PBEsol on HSE06 geometries run on 4H-SiC, (P_C + Mg_Si) complex, 4H polytype, charge +1, spin 1, on the quasi-cubic site of C and the quasi-cubic site of Si, about Cs symmetry, nucleus: Si with 4 C at 1.85 to 1.88 Å, 1.85 Å from the atom with the most spin, mean of 2 alike, the lower in isotropic coupling's size of 2 such finished: N↑ − N↓ in the atom's Voronoi cell = 0.005 electrons
DD-PBE0 on HSE06 geometries run on o-HfO₂ in No. 29, (Ta_Hf + Al_Hf) complex, charge -1, spin 1/2, about C1 symmetry, nucleus: Ta with 7 O at 1.97 to 2.33 Å, part of the defect and with the most spin (remark: the electron may be partly the host's own) finished: N↑ − N↓ in the atom's Voronoi cell = 0.705 electrons